tetragonal CaMgAl$_{3}$ (#119); r2SCAN meta-GGA; magnitude of e²qQ/h at the Mg site: 4.25 MHz; highest nuclear quadrupole resonance frequency of magnesium: 1.28 MHz
La2NiRuB2N2 (P-4m2); r2SCAN meta-GGA; La 5d electron count per atom (filled states): 1.6; band center ε_5d − E$_{F}$ of occupied La states: -3.33 eV; La 4f electron count per atom (filled states): 0.2; band center ε_4f − E$_{F}$ of occupied La states: -2.56 eV; Ni 3d electron count per atom (filled states): 8.8; band center ε_3d − E$_{F}$ of occupied Ni states: -2.05 eV
monoclinic Na$_{4}$GaCl$_{5}$ (#12); r2SCAN meta-GGA; electron DOS effective mass: 3.4 m_e; N$_{c}$ at 300 K: 1.5e+20 cm⁻³; spacing of the two lowest CBs: 0.87 eV; effective mass of holes: 3.3 m_e; valence-band density-of-states effective mass: 4.8 m_e; effective valence band density of states (300 K): 2.7e+20 cm⁻³
monoclinic K$_{6}$Au$_{2}$I$_{3}$Cl (#12); r2SCAN+rVV10; K 3p electron count per atom (filled states): 6.0; K 3p-band center vs. VBM (occupied states): -12.53 eV; Au 5d electron count per atom (filled states): 9.9; Au 5d-band center vs. VBM (occupied states): -1.10 eV; I 5p electron count per atom (filled states): 5.7; I 5p-band center vs. VBM (occupied states): -0.91 eV
triclinic Na$_{2}$Ni(CN)$_{4}$·3H$_{2}$O (#2); r2SCAN+rVV10; N 2p electron count per atom (filled states): 3.7; N 2p-band center vs. VBM (occupied states): -3.40 eV; H 1s electron count per atom (filled states): 0.4; H 1s-band center vs. VBM (occupied states): -7.63 eV
tetragonal ScAuSb$_{2}$ (#129); r2SCAN meta-GGA; d$_{NN}$(Au–Sb): 2.87 angstrom; shortest Sb–Sb bond length: 3.00 angstrom; d$_{NN}$(Sc–Sb): 3.08 angstrom
Hf6RuRh5 (Cmmm); r2SCAN meta-GGA; density of states at the Fermi energy including spin-orbit interaction: 0.85 per eV per atom; cohesive energy with SOC: 6.58 eV/atom
monoclinic CmCrPo$_{2}$O (#12); r2SCAN meta-GGA; average Bader charge of Cm: 1.86 e; average Cr Bader charge: 1.01 e; average Po Bader charge: -0.76 e; average O Bader charge: -1.35 e
tetragonal ScNi$_{4}$Ge$_{2}$ (#136); r2SCAN meta-GGA (remark: metallic, and in good metals electrons carry most of the heat); Pugh ratio (K/G): 2.74; speed of longitudinal sound waves: 5.67 km/s; transverse elastic wave velocity v$_{t}$: 2.81 km/s; average sound speed v$_{avg}$: 3.15 km/s; Debye temperature: 398 K; minimum lattice thermal conductivity: 1.1 W/m·K
La3Ru2Ge7 (Cmmm); r2SCAN meta-GGA; ε$_{1}$ at 633 nm: 1.2; imaginary dielectric function ε$_{2}$(633 nm): 18
orthorhombic ScPdZn$_{2}$ (#63); r2SCAN meta-GGA; volume: 16.6 Å³/atom
cubic LiLuCuAl (#216); r2SCAN meta-GGA; volume: 16.1 Å³/atom
monoclinic Pb$_{10}$O$_{4}$(BO$_{3}$)$_{3}$I$_{3}$ (#9); r2SCAN meta-GGA; d$_{NN}$(B–O): 1.36 angstrom; d$_{NN}$(Pb–O): 2.21 angstrom; d$_{NN}$(Pb–I): 3.47 angstrom
monoclinic Ba$_{6}$SbTe$_{2}$I$_{3}$ (#12); HSE06 hybrid DFT; calculated energy band gap: 0.00 eV
TiMnP (P-62m); r2SCAN meta-GGA; d$_{NN}$(Mn–P): 2.32 angstrom; d$_{NN}$(Ti–P): 2.55 angstrom
orthorhombic LaGaSi (#51); r2SCAN meta-GGA; average La Bader charge: 1.40 e; average Ga Bader charge: -0.61 e; average Si Bader charge: -0.79 e